Simulation summary

Q: What does r²SCAN+rVV10 give for YPdPo (331) (space group F-43m)?
A: The surface formation energy is 0.68 J m-2.

Q: What does r²SCAN give for La<sub>2</sub>ON (0001) (space group R-3m)?
A: The surface formation energy is 1.14 J m-2.

Q: What does GGA-PBE give for a (110)-oriented surface of Pt-In compound Pt<sub>3</sub>In<sub>7</sub> (space group Im-3m) (a different cut)?
A: The surface formation energy is 0.81 J m-2.

Q: What does GGA-PBE give for the (110) surface of LiPt7 (space group Fm-3m)?
A: The surface formation energy is 1.75 J m-2.